When a (010)-oriented Sr2ScSbO6 surface in P21/c (11.4 Å film) is calculated with r²SCAN+rVV10, the electron affinity is 3.56 eV. We ran PBEsol on a (010)-oriented Rb4Au2O surface in C2/m (4.3 Å film) and found that its electron affinity is 1.04 eV. Measurements on GaAs (F-43m) find an electron affinity of 4.07 eV (300 K). When the (001) surface of SC16 GaAs in Pa-3 (6.9 Å film) is calculated with r2SCAN, the electron affinity is 3.92 eV. We ran r2SCAN on a film, in (001) orientation, of PaCl4 (about 8 Å thick, with F for the outermost Cl) and found that its electron affinity is 5.00 eV. When the (001) surface of InAlSe2 in C2/c (22.1 Å film) is calculated with LDA, the electron affinity is 4.35 eV. We ran sX-LDA on the (10-10) surface of Be3ZnCd2Se3Te3 in P31m (12.2 Å film) and found that its electron affinity is 3.66 eV. When a (010)-oriented BeCuGaSe3 surface in Cm (7.7 Å film) is calculated with PBEsol, the electron affinity is 3.99 eV. We ran PBEsol on a (101)-oriented Ba3In2O4S2 surface in I4/mmm (4.2 Å film) and found that its electron affinity is 3.82 eV. When the (110) surface of CsZnI3 in C2/m (8.2 Å film) is calculated with HSE06, the electron affinity is 2.19 eV. When the (100) surface of Sr2CuCrO3S in P4/nmm (9.7 Å film) is calculated with HSE06, the electron affinity is 1.80 eV. We ran optB86b-vdW on a (11-20)-oriented ordered GeS0.5Te0.5 surface in R3m (8.0 Å film) and found that its electron affinity is 4.19 eV. When a 2D slab of CdI2-type HfS2 (2 layers) is calculated with r²SCAN+D3(BJ), the electron affinity is 5.09 eV. We ran optB88-vdW on a (110)-oriented Rb2Te5 surface in C2/m (13.5 Å film) and found that its electron affinity is 2.89 eV. We ran MVS on a (100)-oriented Ga2AlP2Sb surface in Imm2 (8.0 Å film) and found that its electron affinity is 4.10 eV. We ran HISS+SOC on a sheet of SnPtS3Se in Cm (2 layers) (remark: doubtful) and found that its electron affinity is 4.74 eV. We ran rVV10 on a 2D slab of MgBi2F12 in P-1 (1 layer) and found that its electron affinity is 8.21 eV.